We ran r2SCAN on KSnF3 in R3c, no. 161 and found that its largest coupling of a longitudinal thickness vibration is 26.7 %, its largest longitudinal piezoelectric stress coefficient is 0.57 C/m², its largest transverse coefficient e31,f of a clamped film is 0.96 C/m², its largest harvesting figure e31,f²/ε is 10.0 GPa, its hydrostatic piezoelectric coefficient is 17.5 pC/N and its least principal strain coefficient in a field along the polar axis is 0.9 pC/N.
We ran r2SCAN on BiCd2O2(AsO4) in Cmc21, no. 36 and found that its largest coupling of a longitudinal thickness vibration is 0.2 %, its largest longitudinal piezoelectric strain coefficient is 5.0 pC/N, its largest longitudinal piezoelectric stress coefficient is 0.12 C/m², its largest transverse coefficient e31,f of a clamped film is 0.82 C/m², its largest longitudinal piezoelectric voltage coefficient is 29.8 mV m/N and its largest harvesting figure e31,f²/ε is 4.3 GPa.
When CH2N2 in Fdd2, no. 43 is calculated with r2SCAN, the largest coupling of a longitudinal thickness vibration is 12.5 %, the largest longitudinal piezoelectric strain coefficient is 5.4 pC/N, the largest longitudinal piezoelectric stress coefficient is 1.95 C/m², the largest longitudinal piezoelectric voltage coefficient is 63.8 mV m/N, the hydrostatic piezoelectric coefficient is 3.4 pC/N and the largest piezoelectric shear coefficient is 11.4 pC/N.
When KSbP2S6 in P21, no. 4 is calculated with r2SCAN+rVV10, the largest coupling of a longitudinal thickness vibration is 5.1 %, the largest longitudinal piezoelectric strain coefficient is 21.7 pC/N, the largest longitudinal piezoelectric stress coefficient is 0.84 C/m², the largest transverse coefficient e31,f of a clamped film is 0.60 C/m², the largest longitudinal piezoelectric voltage coefficient is 74.0 mV m/N and the largest harvesting figure e31,f²/ε is 1.7 GPa.
We ran r2SCAN on NaSeO2F in Cc, no. 9 and found that its largest coupling of a longitudinal thickness vibration is 10.2 %, its largest longitudinal piezoelectric strain coefficient is 19.0 pC/N, its largest longitudinal piezoelectric stress coefficient is 0.60 C/m², its largest longitudinal piezoelectric voltage coefficient is 259.6 mV m/N, its hydrostatic piezoelectric coefficient is 11.8 pC/N and its largest piezoelectric shear coefficient is 22.4 pC/N.
We ran r2SCAN on NaCaTi2VSiO10 in C2, no. 5 and found that its largest coupling of a longitudinal thickness vibration is 24.5 %, its largest longitudinal piezoelectric strain coefficient is 39.3 pC/N, its largest longitudinal piezoelectric stress coefficient is 6.33 C/m², its largest transverse coefficient e31,f of a clamped film is 2.23 C/m², its largest longitudinal piezoelectric voltage coefficient is 40.7 mV m/N and its largest harvesting figure e31,f²/ε is 13.7 GPa.
We ran r2SCAN on RbVB2O6 in Pmn21, no. 31 and found that its largest coupling of a longitudinal thickness vibration is 1.6 %, its largest longitudinal piezoelectric strain coefficient is 2.6 pC/N, its largest longitudinal piezoelectric stress coefficient is 0.46 C/m², its largest transverse coefficient e31,f of a clamped film is 0.77 C/m², its largest longitudinal piezoelectric voltage coefficient is 26.0 mV m/N and its largest harvesting figure e31,f²/ε is 5.9 GPa.
When Zn2GeO4 in I-42m is calculated with r2SCAN, the largest coupling of a longitudinal thickness vibration is 2.6 %, the largest longitudinal piezoelectric strain coefficient is 5.5 pC/N, the largest longitudinal piezoelectric stress coefficient is 0.52 C/m², the largest longitudinal piezoelectric voltage coefficient is 83.3 mV m/N, the hydrostatic piezoelectric coefficient is 0.0 pC/N and the largest piezoelectric shear coefficient is 13.2 pC/N.
When Na2TiSi4O11 in I4 is calculated with r2SCAN, the largest coupling of a longitudinal thickness vibration is 4.5 %, the largest longitudinal piezoelectric strain coefficient is 4.6 pC/N, the largest longitudinal piezoelectric stress coefficient is 0.61 C/m², the largest transverse coefficient e31,f of a clamped film is 0.20 C/m², the largest longitudinal piezoelectric voltage coefficient is 75.0 mV m/N and the largest harvesting figure e31,f²/ε is 0.7 GPa.
We ran r2SCAN on Rb2PbF6 in P31c, no. 159 and found that its largest coupling of a longitudinal thickness vibration is 4.0 %, its largest longitudinal piezoelectric stress coefficient is 0.26 C/m², its largest transverse coefficient e31,f of a clamped film is 0.09 C/m², its largest harvesting figure e31,f²/ε is 0.1 GPa and its largest coupling of a shear thickness vibration is 1.5 %.
When LiMgH3 in R3c, no. 161 is calculated with r2SCAN, the largest coupling of a longitudinal thickness vibration is 0.4 %, the largest longitudinal piezoelectric strain coefficient is 1.6 pC/N, the largest longitudinal piezoelectric stress coefficient is 0.19 C/m², the largest transverse coefficient e31,f of a clamped film is 0.20 C/m², the largest longitudinal piezoelectric voltage coefficient is 16.4 mV m/N and the largest harvesting figure e31,f²/ε is 0.4 GPa.
We ran r2SCAN on Hf3GeO8 in P2, no. 3 and found that its largest coupling of a longitudinal thickness vibration is 6.0 %, its largest longitudinal piezoelectric strain coefficient is 26.6 pC/N, its largest longitudinal piezoelectric stress coefficient is 1.64 C/m², its largest transverse coefficient e31,f of a clamped film is 3.03 C/m², its largest longitudinal piezoelectric voltage coefficient is 98.1 mV m/N and its largest harvesting figure e31,f²/ε is 33.3 GPa.